Calculated properties

Formula, Space group, Functional, Remark, Result
hexagonal Hf6PtSe2, "P-62m, no. 189", r2SCAN meta-GGA, "metallic, and in good metals electrons carry most of the heat", K/G 2.28; compressional wave velocity 4.06 km/s; transverse elastic wave velocity v_t 2.14 km/s; Debye-averaged speed of sound 2.39 km/s; Debye temp. 264 K; glass limit of κ_lat 0.64 W/m-K
monoclinic KPuGeS3, "P21/m, no. 11", r2SCAN+rVV10, -, net magnetization 0.8 Bohr magnetons per atom